First-principles data

TiN(111), with a full layer of O in the places of the next N, and H on one O in three versus amorphous SiO2 with 4.1 OH per nm², initial uptake of pentakis(dimethylamido)tantalum with no inhibitor, precursor at 10 Pa | transition-state theory on optB88-vdW//r²SCAN+rVV10 (no better than guessing on published processes) (remark: r2SCAN+rVV10 missed its lab check on sticking probabilities; first steps on ideal surfaces, not a film's selectivity; one patch of a glass that a learned potential made; the slab has a lower form; this approach missed its lab check on selectivity; uptake on oxidised TiN is rough) | decimal log of the ratio of uptake rates on oxidized TiN and on SiO₂ at 150 °C -12.5 | decimal log of the ratio of uptake rates on oxidized TiN and on SiO₂ at 250 °C -12.0 | decimal log of the ratio of uptake rates on oxidized TiN and on SiO₂ at 350 °C -11.6